First-principles data

Task: estimate the v2-sregTM result for the (100) face of IrAl3 [P42/mnm, No. 136] (13.1 Å film).
Answer: density of states within about 0.2 eV of the Fermi level 0.339 states/eV per atom